Simulation summary

| Crystal | Space group | Theory | V/N [Å³/atom] |
|---|---|---|---|
| Cs2Ca9S9BrCl | P4/mmm | r²SCAN | 27.2 |
| V3ZnN | R-3m | r²SCAN | 12.3 |
| MnFeGa2 | Pmmm | r²SCAN | 13.5 |
| PdSi6 | Cmcm | r²SCAN | 20.6 |
| CaFeIn | I4/mmm | r²SCAN | 22.5 |
| TiTaFe4Ge2 | P4/mmm | r²SCAN | 12.7 |
| AlB8 | C2/m | r²SCAN | 7.9 |
| NiScRhO5 | Cc | r2SCAN+U | 10.4 |
| Th3SeS2 | Immm | r²SCAN | 24.4 |
| CuGaMoO5 | Pbcn | r²SCAN | 11.2 |
| Cu2Ge2MoTe5 | P-1 | r2SCAN+rVV10 | 25.0 |
| MoMn4C2 | P21 | r²SCAN | 11.7 |